When an O atom (bonded to 3 Ga; 3.46 Å from the defect) at an O vacancy (charge +2; the missing O was bonded to 3 Ga; nearest metals Ga at 2.0 Å, Ga at 2.2 Å, Ga at 2.3 Å, Ga at 3.2 Å and Ga at 3.9 Å) in amorphous In-Ga oxide (In:Ga = 1:5) is calculated with r²SCAN (remark: not checked against measurements; a learned potential made the glass; without the cell's charged background, about 0.2 eV higher per unit of positive charge; with the core hole its sign may differ), the O 1s binding energy shift without final-state effects, relative to the O average in the defect-free film is -0.26 eV and the initial-state O 1s core-level binding energy shift relative to the same atom in the defect-free structure is 0.10 eV.
When the etch step (*Si)2(*SiBr)SiBr + HBr(g) → (*Si)(*SiBr)SiBr2 + *SiH (HBr breaking the Si-Si back bond) on Si(100)-(2×1), with one Br on each dimer atom (1.18 nm² cell) is calculated with ωB97M-V//r2SCAN+rVV10 (remark: r2SCAN+rVV10 missed its lab check on barriers; a higher saddle may lie on the way; other bonds change too; the product probably lies well above its usual form), the E_a,rev is 1.11 eV.
We ran PBEsol (partly with r2SCAN force constants) + T-matrix and Boltzmann transport on C on Ga's site in β-Ga2O3 [C2/m] (tetrahedral Ga site, charge +1, C relaxed off the site, no free-carrier scattering, 1e20 defects/cm³) (remark: the same calculation in r2SCAN missed its lab check on dopants that give free carriers; the defect's scattering is probably a little low) and found that its defect contribution to the mean phonon scattering rate at 1.5 THz is 3.9 ns⁻¹, its defect contribution to the mean phonon scattering rate at 2 THz is 13 ns⁻¹, its defect contribution to the mean phonon scattering rate at 3 THz is 74 ns⁻¹, its defect contribution to the mean phonon scattering rate at 4 THz is 83 ns⁻¹ and its defect contribution to the mean phonon scattering rate at 6 THz is 130 ns⁻¹.
When Hf(NEt2)4 adsorbed on Ru(0001), with a quarter layer of O in hcp hollows (2×2) (coverage 0.57 × 10¹⁴ cm⁻², molecular state) is calculated with r2SCAN+rVV10, the shortest Hf-O bond length between adsorbate and surface is 2.28 Å, the shortest H-Ru bond length between adsorbate and surface is 1.86 Å, the maximum adsorption-induced C–H bond length change is 0.103 Å, the maximum adsorption-induced Hf–N bond length change is 0.077 Å and the maximum adsorption-induced C–N bond length change is -0.057 Å.
We ran rev-vdW-DF2//r2SCAN+rVV10 on SiBr4 adsorbed on bare α-Al2O3(0001) (coverage 0.73 per nm², reacted: split into SiBr3 (on Al and O) and Br (on Al), 1 Br-Si bond opened) (remark: not checked against measurements; other products may be lower) and found that its energy change on reactive adsorption of the gas-phase molecule (negative if exothermic) is -3.42 eV.
When an O atom (neighbours Ga at 1.89 Å (which has 4 O), Ga at 1.91 Å (5 O), Zn at 2.02 Å (4 O); 2.48 Å from the defect) at interstitial H (charge -1; as H on metal; nearest metals Zn at 1.6 Å, Ga at 1.7 Å, Zn at 3.0 Å, Zn at 3.2 Å and Ga at 3.3 Å) in amorphous InGaZnO4 is calculated with r²SCAN (remark: not checked against measurements; a learned potential made the glass; usually not the lowest form at this charge; without the cell's charged background, about 0.2 eV higher per unit of positive charge; with the core hole its sign may differ), the O 1s binding energy shift without final-state effects, relative to the O average in the defect-free film is -0.12 eV and the initial-state O 1s core-level binding energy shift relative to the same atom in the defect-free structure is -0.48 eV.
We ran r2SCAN+rVV10 on the etch step (*Si)2(*SiCl)GeCl + HCl(g) → (*Si)2GeCl2 + *SiHCl (HCl breaking the Ge-Si dimer bond) on Si0.5Ge0.5(100)-(2×1) with one Cl per dimer atom (Ge site, starting bonds (Å): Cl 2.16, Si 2.40, Si 2.41, Si 2.46, cell 1.22 nm²) (remark: one random arrangement of the alloy) and found that its length of the Ge–Cl bond formed in the reaction, in the product geometry is 2.17 Å and its length of the Si–H bond formed in the reaction, in the product geometry is 1.49 Å.
We ran PBEsol on r2SCAN geometries on Pt impurity in moly disilicide (MoSi2) [#139] (chemical potentials bounded by the elemental phases or spontaneous vacancy formation, competing compounds not considered) (remark: the same calculation in r2SCAN missed its lab check; may not be converged with the cell's size; this route is in doubt) and found that its Mo-rich equilibrium activation enthalpy of diffusion via V_Mo, with its most stable site as the zero of energy is 10.28 eV, its activation energy for Si-vacancy-mediated diffusion at equilibrium under Mo-rich conditions, referenced to the most stable site is 2.32 eV, its activation energy for Mo-vacancy-mediated diffusion at equilibrium under Si-rich conditions, referenced to the most stable site is 7.91 eV and its Si-rich equilibrium activation enthalpy of diffusion via V_Si, with its most stable site as the zero of energy is 5.36 eV.
We ran HSE06 (partly with r2SCAN force constants) + T-matrix and Boltzmann transport on B on Zn's site in zinc-blende ZnSe (charge +1, no free-carrier scattering, 1e20 defects/cm³) (remark: the same calculation in r2SCAN missed its lab check on dopants that give free carriers; the defect's scattering is probably a little low) and found that its LTC at room temperature with the defect modelled solely by changes in interatomic force constants is 14.1 W/m·K.
When GaN:Zn,Nb (33.3 and 16.7 cat%, respectively), layered hexagonal structure with the layers fixed flat (fully relaxed Ga24Zn16Nb8N48 supercell, one special quasi-random structure) is calculated with DFT-LDA (remark: not checked against measurements), the ΔE vs. wurtzite (B4) is 200.0 meV per formula unit.
When an In atom (bonded to 5 O; to 6 O without the defect; 2.37 Å from the defect) at an O vacancy (charge +2; the missing O was bonded to 2 In, 1 Ga and 1 Zn; nearest metals Zn at 2.0 Å, Ga at 2.4 Å, In at 2.4 Å, In at 2.4 Å and Zn at 3.2 Å) in amorphous In-Ga-Zn-O (In:Ga:Zn = 2:1:2) is calculated with r²SCAN (remark: such values missed their lab check, which had only other elements; a learned potential made the glass; includes a lasting rearrangement of the glass), the C_Q(¹¹⁵In) is -269 MHz and the electric-field-gradient (EFG) asymmetry η is 0.88.
We ran HSE on substitutional N on the O site in amorphous In-Zn-O (In:Zn = 5:1) (O site originally coordinated by two Zn (1.87, 1.91 Å) and one In (2.03 Å), Fermi level at the CBM, referenced to ½N2 and ½O2) (remark: a learned potential made the glass; not checked against measurements, and a related check on crystals missed; one site in one model) and found that its energy of formation for charge state +1 is 4.68 eV and its energy of formation for charge state -1 is 4.59 eV.
When vacant O site near the boundary between SiO2 and GaN(1-100) (2-coordinated site (all Si) in amorphous SiO2, 5.4 Å away from interface 2) is calculated with HSE (remark: one site in one model; a metastable level; this method missed its lab check), the energy of the +2/+1 transition level relative to the valence-band edge of GaN is 1.11 eV, the (+2/+1) charge transition level below the CBM of GaN is 2.10 eV, the (+2/+1) charge transition level above the VBM of amorphous SiO2 is 2.21 eV, the depth of the (+2/+1) defect level below the conduction band edge of amorphous SiO2 is 5.26 eV, the energy of the +1/0 transition level relative to the valence-band edge of GaN is 0.26 eV and the (+1/0) charge transition level below the CBM of GaN is 2.95 eV.
We ran ωB97M-V//ωB97X-D3(BJ) on the gas-phase dissociation ZrF(NMe2)2⁺ → Zr(NMe2)2 + F⁺ (remark: not checked against measurements; a ground state's spin is unsure; spin-contaminated) and found that its reaction energy for dissociation at 0 K is 18.52 eV.
When H_i in a-In-Ga-Zn-O (In:Ga:Zn = 1:3:6) (avg. over sites) is calculated with HISS + transition-state theory with r2SCAN prefactors (remark: a learned potential made the glass; not checked against measurements; only 15 of 32 sites gave a value; a larger cell would probably lower r2SCAN's barrier at most sites), the log10 of the rate in Hz at 100 °C for the lowest-barrier hop that takes H off a metal and into a hydroxyl, charge -1 is -5.2, the log10 of the rate in Hz at 250 °C for the lowest-barrier hop that takes H off a metal and into a hydroxyl, charge -1 is 0.0 and the log10 of the rate in Hz at 400 °C for the lowest-barrier hop that takes H off a metal and into a hydroxyl, charge -1 is 3.0.
When W [Im-3m] (in tension along [211], other stresses relaxed) is calculated with r²SCAN, the true stress at 15% tensile strain is 32.0 GPa, the true stress at 16.2% tensile strain is 32.1 GPa, the true stress at 17.5% tensile strain is 32.0 GPa, the true stress at 18.8% tensile strain is 31.1 GPa and the true stress at 20% tensile strain is 27.5 GPa.
We ran ωB97M-V//r2SCAN+rVV10 on the reaction Mg* + 2 F* + 2 HNMe2(g) → Mg vacancy + Mg(NMe2)2(g) + 2 HF(g) at a top Mg atom (originally bonded to 5 F) on MgF2 (110) (1.58 nm² supercell) (remark: r2SCAN+rVV10 missed its lab check on which materials etch) and found that its total reaction energy per atom removed is 8.83 eV.
When a surface Zr atom (bonded to 6 O, and to B of the adsorbate; 1.5 Å below the adsorbate-free surface's top heavy atom) beside reacted B2H6 (rearranged) on hydroxylated (-111) surface of monoclinic ZrO2 with 4.5 bridging OH groups per nm² (adsorbed at a surface density of 0.75 × 10¹⁴ per cm²) is calculated with r2SCAN+rVV10 (remark: other products may be lower), the shortest Zr–O bond length is 2.04 Å, the maximum Zr–O bond length is 2.35 Å and the d(Zr–B_ads) is 2.84 Å.
When a full inhibitor layer of ethanol (bound by EtOH + OH* → C2H5O* + H2O) on Cu2O(100) with 5.6×10¹⁴ cm⁻² bridging OH (copper native oxide model) (inhibitor coverage 5.6 nm⁻² (molecules), 1.43 nm² cell) is calculated with r2SCAN+rVV10 (remark: this method missed its lab check on layers' densities and losses), the average energy change of the reaction per molecule is -0.20 eV and the reaction energy for reinstating the most weakly bound molecule in the layer is -0.21 eV.
We ran rev-vdW-DF2 on the reaction ring-C6* → chain-C6* on Al-terminated Al3Ta(110) (chain-C6: a chain of bare carbon atoms, ring-C6: a ring of bare carbon atoms) (remark: the surface itself rearranges) and found that its breaking C–C bond length in the transition state is 2.10 Å, its abs(ν_imag) at the TS, rigid slab is 233 cm⁻¹ and its zero-point vibrational energy correction to the forward reaction barrier is -0.13 eV.
We ran r2SCAN+rVV10//rev-vdW-DF2 on dissociation of adsorbed C2H2 into 2 adsorbed CH on Rh(111) at a B precoverage of 23.8 nm⁻² (supercell area of 1.01 nm²) (remark: the same calculation in rev-vdW-DF2 missed its lab check on clean surfaces' barriers; the layer has a lower arrangement that the search missed; the surface itself rearranges; counts from the reactant's rearranged layer; the top may be too high, as its layer is in a higher form than the reactant's; the slab's lower magnetic state isn't used) and found that its apparent activation energy relative to the gas-phase reactant is -2.48 eV.
When the gas-phase dissociative ionization e⁻ + GeCl3(dmae) → GeCl2(dmae)⁺ + Cl + 2 e⁻ (dmae: 2-dimethylaminoethoxo) is calculated with ωB97M-V//ωB97X-D3(BJ) (remark: not checked against measurements), the thermochemical onset at 0 K is 9.42 eV.
We ran ωB97M-V//r2SCAN+rVV10 with a CCSD(T) cluster correction on the reaction O-Si(nPr)(OMe)2* + H2O + H2O → O-Si(nPr)(OH)(OMe)* + MeOH + H2O (co-reactant's ligand exchange; following O-H* + Si(nPr)(OMe)3 → O-Si(nPr)(OMe)2* + MeOH; the grafted Si is bonded to one O of the surface) on alpha-cristobalite SiO2 (101) surface, single silanol coverage 4.9 /nm² (1.63 nm² supercell) (remark: r2SCAN+rVV10 missed its lab check on barriers) and found that its E_a (relative to the adsorbed state) is 1.37 eV, its energy of the transition state above the separated reactants is 0.26 eV, its E_a,rev (from adsorbed products) is 1.15 eV and its ΔE‡_overall, largest rise from any state to a subsequent one, desorption step included is 1.42 eV.
We ran ωB97M-V/SMD//B3LYP-D4 on the second transition state in the aqueous cleavage of the Si-Si bond of SiH(OH)-SiH2 in the ring SiH(OH)(SiH2)3 (a cluster model of amorphous silicon) by OH⁻ (3 further explicit waters, etchant at 1 mol/L, associative path; at this point: Si-Si breaks) and found that its Si(central)–Si(leaving) Wiberg index is 0.56, its partial charge on the central Si from IAO population analysis is 1.01 e and its partial charge on the leaving silicon from intrinsic atomic orbital analysis is -0.11 e.
When the gas-phase dissociative ionization e⁻ + NC4H8 → C4H7N (SMILES C1=NCCC1) + H⁺ + 2 e⁻ (parent molecule: the neutral radical of the pyrrolidino ligand) is calculated with PBE0-D3(BJ)//ωB97X-D3(BJ) (remark: not checked against measurements), the thermochemical onset at 0 K is 15.01 eV.
We ran PBEsol + Landauer transport on the Σ17 (223)[1-10] symmetric tilt grain boundary in rock-salt TiC (remark: the same calculation in r2SCAN missed its lab check on pure metals' clean boundaries; a lower structure may exist) and found that its areal resistance is 11.9 fΩ m², its mean electron reflectance is 79.6 % and its Landauer–Büttiker conductance per unit area is 0.06701 ×10¹⁵ S/m².
When the aqueous GeH2(SiH3)-SiH3 + NH3 reaction (Ge–Si cleavage, SiGe cluster model) (3 more waters included explicitly, 1 mol dm⁻³ etchant, proceeds directly with no adduct) is calculated with B3LYP-D4/C-PCM (remark: this method missed its lab check; ωB97M-V's barriers for Ge and SiGe are far above those from measured etch rates), the Gibbs free energy increase at 25 °C between the two points that define the ωB97M-V barrier is 170.2 kJ/mol.
We ran scalar-relativistic r2SCAN on an isolated neutral Ir–Bi atom pair (iridium projectile, bismuth target at rest, energies in the laboratory system, classical scattering by the repulsive branch of the lowest state identified) (remark: not checked against measurements) and found that its S_n(E = 192 eV) is 585 eV Å², its S_n(E = 576 eV) is 1180 eV Å², its S_n(E = 1920 eV) is 2310 eV Å² and its S_n(E = 5759 eV) is 4000 eV Å².
We ran PBE0-D3(BJ)//ωB97X-D3(BJ) on the product complex of the gas-phase reaction RuO4 + Si(OSiH3)3 → RuO3 + Si(O)(OSiH3)3 (doublet; second reactant: a molecular model of an E′ centre, which is a threefold Si with an unpaired electron; surface modeled: silica) (remark: not checked against measurements) and found that its H(298 K) − ΣH(free reactants, 298 K) is -383.1 kJ/mol.
We ran optB88-vdW//rev-vdW-DF2 on Ni/Si-terminated NiSi(111) with adsorbed CH3CH(CH3)NCHCH3 (remark: the same calculation in rev-vdW-DF2 missed its lab check) and found that its adsorption energy, with more negative values meaning stronger binding is -2.22 eV and its ΔE_form with CH4, NH3 and H2 gases as the energy reference is 2.25 eV.
When fcc Ir(100) after random deposition of 7.6 O atoms per nm² and a subsequent anneal (mean over 2 configurations, 118 Å² surface unit cell) is calculated with r²SCAN, the d_Ir-O (mean, added atom–substrate bonds) is 1.92 Å.
We ran PBE0-D3(BJ)/SMD//B3LYP-D4 on the aqueous cleavage of the Ge-Ge bond of GeH(GeH3)(OH)-GeH3 (a cluster model of germanium) by HF2⁻ (3 further explicit waters, etchant at 1 mol/L, direct path with no adduct) (remark: this method missed its lab check; the change with temperature is unreliable; ωB97M-V's barriers for Ge and SiGe are far above those from measured etch rates) and found that its log10 of the reaction rate per bond in 1/s from the Eyring equation at 80 °C with 1 M etchant is -7.1.